First-principles data

Ni4Sn2Sr (I4/mcm) was studied in DFT-PBEsol, where its average DOS within approximately ±0.4 eV of the Fermi level equals 0.768 states/eV per atom.
Within DFT (LDA), Ca2N2Sr (P-3m1) is found to have a mh* (harmonic average over directions) of 1.440 m0.
Within DFT-PBEsol, CrFeMn12W2 (Imm2) is found to have a bulk elastic modulus of 255 GPa.
A (110) film of CLa5S4 (~13 Å thick ({210} of the parent cubic lattice), outermost La replaced by Gd) was studied in DFT-PBEsol, where its magnetic moment equals 0.70 Bohr magnetons per atom.
A (110) slab of CoMoTa2 (P4/mmm) (film 4.5 angstroms in thickness) was studied in SG4, where its average DOS within approximately ±0.2 eV of the Fermi level equals 0.950 states/eV per atom.
Within PBEsol+DMFT, BCo2HfRu (P2/m) is found to have a highest long-lived on-site d-electron moment in the paramagnetic (PM) phase of 0.298 μB and a maximum equal-time d-shell moment of 1.448 μB.
A neutral In vacancy (next to 1 Hf, 4 In and 7 Ti) in HfTi5In6 (Immm) (36-atom cell, from the pure elements) was studied in DFT-r2SCAN, where its E_form equals 2.41 eV.
Within MS0, AlCoIr2 (P3m1) is found to have a magnetic moment of 0.43 Bohr magnetons per atom.